RbBa₂PtO₄ in #139
functional: r2SCAN
ΔE_f: -2.0 eV per atom

ordered Ba₀.₅Ca₀.₅Au₂Bi in #166
functional: r2SCAN+rVV10
ΔE_f: -0.5 eV per atom

Y₂Co₂O₇ in #148
functional: r2SCAN+U
ΔE_f: -2.3 eV per atom

Ba₂Sr₂Cu₃CoO₁₂ in #6
functional: r2SCAN
ΔE_f: -1.6 eV per atom

K₂Cu₃PdF₁₂ in #5
functional: r2SCAN+U
ΔE_f: -2.1 eV per atom

CaLa₂Si₂ in #127
functional: r2SCAN
ΔE_f: -0.8 eV per atom

Cs2CaGeBr6 in Fm-3m
functional: r2SCAN+rVV10
ΔE_f: -1.7 eV per atom

CaZn2BiSb in P3m1
functional: r2SCAN+rVV10
ΔE_f: -0.5 eV per atom

ordered Ba₀.₅Sr₀.₅ in #227
functional: r2SCAN
ΔE_f: 0.0 eV per atom

Rb2Ta3S6 in Cmc21
functional: r2SCAN
ΔE_f: -1.4 eV per atom

MgSnGeCl₆ in #102
functional: r2SCAN+rVV10
ΔE_f: -1.4 eV per atom

CuPuCl6 in C2/m
functional: r2SCAN+U+rVV10
ΔE_f: -1.5 eV per atom

Rb₂CdGeCl₆ in #225
functional: r2SCAN+rVV10
ΔE_f: -1.7 eV per atom

ordered Na₀.₅Li₀.₅InTe₂ in #82
functional: r2SCAN+rVV10
ΔE_f: -0.7 eV per atom

Sr₂Pd₃BiSb₄ in #115
functional: r2SCAN+rVV10
ΔE_f: -0.6 eV per atom

HoHg₃ in #194
functional: r2SCAN
ΔE_f: -0.4 eV per atom

PaNF in #166
functional: r2SCAN
ΔE_f: -2.8 eV per atom

ScNi₃C in #221
functional: r2SCAN
ΔE_f: -0.2 eV per atom

Eu5V3O7S6 in Pmmn
functional: r2SCAN
ΔE_f: -2.5 eV per atom

Y₈P₃NTe₄ in #166
functional: r2SCAN
ΔE_f: -1.7 eV per atom

SrIn2Al2 in I4/mmm
functional: r2SCAN
ΔE_f: -0.3 eV per atom

BaSr₂Al₂P₄ in #12
functional: r2SCAN+rVV10
ΔE_f: -1.1 eV per atom

TiTaCr in #74
functional: r2SCAN
ΔE_f: 0.2 eV per atom

HfSb in #63
functional: r2SCAN
ΔE_f: -0.6 eV per atom